Simulation summary

Compound	Space group	System	Theory	Work function Φ [eV]
tetragonal intermetallic Rh₂PtIn(1 0 0) surface	I4/mmm	8.0 Å film	DFT (PBEsol)	4.96